Calculated properties

When a (11-20) slab of MgTiNi2Bi2 in R3m (6.4 Å slab) is calculated with PW91, the work function is 4.24 eV. When a (11-20) slab of Tl3Cl2I in P-6m2 (4.6 Å slab) is calculated with PBE0@PBE, the electron affinity is 1.99 eV. We ran PBEsol on a (11-20) film of TaC (about 8 Å thick) and found that its work function is 4.05 eV. As measured, Cu (Fm-3m) has a mean surface energy of 1.65 J/m² (solid-vapor). When a (001) slab of fcc Cu (14.3 Å slab) is calculated with revPBE (remark: doubtful: it includes the strain energy of another functional's geometry), the surface energy is 1.21 J/m².